Calculated properties

At the optB88-vdW level, Mo3ReS8 (space group Pmm2) (-3% biaxial strain in the (010) plane, other dimensions held) shows a DOS near EF (about ±0.4 eV) of 0.220 states/eV per atom.
According to PET-OMat-S (machine-learned potential), LaAu2 (space group P6/mmm) (remark: without LO-TO splitting) has a highest phonon wavenumber at q = 0 (without LO–TO splitting) of 125 cm^-1.
According to GGA-PBE, YSc2AlN4 (space group Pm) (on the lattice of YGa2AlN4) has an effective mass of electrons of 0.96 mₑ.
At the MACE-MPA-0 (machine-learned potential) level, LaLu2TiO6 (space group P3m1) shows a formation energy from the elements of -3.4 eV atom⁻¹.